beta-iron(II) sulphate | r²SCAN+U | magnetic moment: 0.00 μB per atom
KScTi2O6 in R-3 | PBE0 | magnetic moment: 0.00 μB per atom
ZnAg<sub>2</sub>Li in Fm-3m, #225 | DFT-r2SCAN | magnetic moment: 0.00 μB per atom
SnBaO<sub>2</sub>S in P4/mmm, #123 | r²SCAN+rVV10 | magnetic moment: 0.00 μB per atom
ScCu<sub>2</sub>KB<sub>2</sub>S<sub>6</sub> in P-3, #147 | DFT-HSE06 | magnetic moment: 0.00 μB per atom
AgCu2PSe4 in I-42m | DFT-r2SCAN | magnetic moment: 0.00 μB per atom
tungstia in P6, #168 | DFT-HSE06 | magnetic moment: 0.00 μB per atom
Be<sub>12</sub>Cu<sub>2</sub>Pt<sub>3</sub>Hf in Imm2, #44 | DFT-PBEsol | magnetic moment: 0.00 μB per atom
copper dialuminide in P4/mmm, #123 | r²SCAN+rVV10 | magnetic moment: 0.00 μB per atom
Ag<sub>3</sub>Mn in P4/nmm, #129 | DFT-r2SCAN | magnetic moment: 0.00 μB per atom
ScSbS<sub>3</sub> in R3c, #161 | r²SCANh | magnetic moment: 0.00 μB per atom
Nb<sub>2</sub>Co<sub>4</sub>O<sub>9</sub> in P-3c1, #165 | r²SCAN+U | magnetic moment: 0.00 μB per atom
AuGaO2 in P63/mmc | DFT-r2SCAN | magnetic moment: 0.00 μB per atom
SrNaCl<sub>4</sub> in I4<sub>1</sub>/amd, #141 | DFT-r2SCAN | magnetic moment: 0.00 μB per atom
GaY<sub>4</sub>Se<sub>3</sub> in I4/mmm, #139 | DFT-r2SCAN | magnetic moment: 0.00 μB per atom
SnSiO4 in P-1 | DFT-r2SCAN | magnetic moment: 0.00 μB per atom
Zn<sub>3</sub>Cu<sub>2</sub>Li<sub>19</sub>Si<sub>8</sub> in P-6m2, #187 | DFT-r2SCAN | magnetic moment: 0.00 μB per atom
SiP<sub>4</sub>Se<sub>2</sub> in P-1, #2 | r²SCAN+rVV10 | magnetic moment: 0.00 μB per atom
OsRuRe<sub>6</sub> in P-3m1, #164 | DFT-r2SCAN | magnetic moment: 0.00 μB per atom
Ca9Pd in P-3m1 | DFT-r2SCAN | magnetic moment: 0.07 μB per atom
Ti<sub>3</sub>MnMg<sub>2</sub>O<sub>8</sub> in R-3m, #166 | DFT-r2SCAN | magnetic moment: 0.21 μB per atom
ordered HgSn<sub>0.5</sub>Si<sub>0.5</sub>P<sub>2</sub> in I-4, #82 | DFT-r2SCAN | magnetic moment: 0.00 μB per atom
Pt<sub>3</sub>Se<sub>4</sub> in R-3m, #166 | vdW-DF-cx | magnetic moment: 0.00 μB per atom
Mn<sub>4</sub>TlO<sub>8</sub> in Cm, #8 | DFT-r2SCAN (remark: the magnetic order is undecided) | magnetic moment: 0.08 μB per atom
Al<sub>4</sub>Be<sub>6</sub>Si<sub>8</sub>C<sub>11</sub>N<sub>4</sub> in P3m1, #156 | HSEsol | magnetic moment: 0.00 μB per atom
AlLa<sub>2</sub>I<sub>3</sub> in P-3m1, #164 | DFT-r2SCAN (remark: the magnetic order is undecided) | magnetic moment: 0.03 μB per atom
GaCu in P-6m2, #187 | r²SCAN+rVV10 | magnetic moment: 0.00 μB per atom
Ti<sub>2</sub>NdKO<sub>6</sub> in Fm-3m, #225 | r²SCAN+rVV10 (remark: 4f moments left out) | magnetic moment: 0.00 μB per atom
Hf3Nb5Cu3 in I4mm | DFT-r2SCAN | magnetic moment: 0.00 μB per atom
ZnCuO<sub>2</sub> in C2, #5 | r²SCAN+U | magnetic moment: 0.00 μB per atom
Zn<sub>3</sub>Rh<sub>8</sub>Si<sub>5</sub> in R3, #146 | DFT-r2SCAN | magnetic moment: 0.00 μB per atom
Sr2CeO4 in Pbca | DFT-r2SCAN | magnetic moment: 0.00 μB per atom